| crystal | space group | theory | lightness (L*) | CIELAB a* | CIELAB b* (+ yellow, − blue) | CIELAB chroma C* |
|---|---|---|---|---|---|---|
| Nb2Ru3Sn | Cmmm | DFT-r2SCAN | 81 | -1 | 1 | 1 |